First-principles data

formula  space group  case  theory  remark  result
Ca2Al3Si4  P21  -  SCAN+rVV10  -  N(E) within ~0.4 eV of E_F 0.334 states/eV per atom
ordered Cd0.5Hg0.5Te  P21/c, no. 14  neutral Hg-on-Cd antisite defect, periodic cell with 32 atoms  rVV10  -  average nearest-neighbor outward relaxation at the defect site 0.026 angstrom; largest displacement magnitude among host-lattice atoms 0.040 angstrom
BaWO4  P21/m, no. 11  Se-on-O substitution (site 2 of 3), 1/16 substitution  GGA-PBEsol  -  substitution energy E_sub 3.33 eV
Hf6MnZn5  Immm  (001) surface, 20.5 Å film  HISS  -  calculated energy band gap 0.00 eV
CoNiCu(1 0 0) surface  P4/nmm, no. 129  3.7 Å thick film  r2SCAN+SOC  -  E_vac − E_F 4.31 eV
Ti3WAl2C2  P3m1  -  AM05  -  N(E) within ~0.4 eV of E_F 0.388 states/eV per atom
stannite-type Cu2ZnSnS4  -  Ca-on-Sn substitution, 1/4 substitution  r2SCAN meta-GGA  -  substitution energy E_sub -1.76 eV
Sr3SiCl2  Immm, no. 71  -  GGA-PBEsol  -  lowest zone-center optical phonon frequency (negative if imaginary) 58.85 cm⁻¹
CeNi4B  P6/mmm  neutral B vacancy, 36-atom cell  HSE06 hybrid DFT  -  N(E) within ~0.4 eV of E_F 0.505 states/eV per atom
VRuAg2  P4/nmm  (100) surface, 8.8 Å film  HSE06 hybrid DFT  -  E_vac − E_F 4.19 eV
Sr2CuP2O8  C2/m  As substituting for P, 1 in 4  GGA-PBEsol  not the ground state; doubtful  total spin magnetic moment of the cell 2 μB; largest single-site spin moment (m_max) 0.621 μB
GaAl6P3As4  P-1, no. 2  neutral Ga-on-Al antisite defect (next to 1 As and 5 P), 28-atom cell, chemical potentials of the pure elements  HSE06 hybrid DFT  doubtful: it includes the strain energy of another functional's geometry  ΔE_f 0.70 eV